DFT results

Q: What does LDA+U give for Cr4OS3Cl4 (Pmm2)?
A: The largest local magnetic moment (spin contribution) is 3.027 Bohr magnetons.